First-principles data

crystal & case & theory & shortest Br–Si separation, defect charge -2 [Å] & off-center distance of the Br dopant, charge state -2 [Å] & shortest Br–Si separation, defect charge -3 [Å] & off-center distance of the Br dopant, charge state -3 [Å] & shortest Br–Si separation, defect charge -4 [Å] & off-center distance of the Br dopant, charge state -4 [Å] \\
\hline
α-Si3N4 & bromine at the nitrogen position (Br(N)), on the 6c site with 3 Si neighbours at a mean 1.73 Å & DD-RSH-CAM & 2.44 & 2.51 & 2.52 & 2.37 & 2.54 & 2.45 \\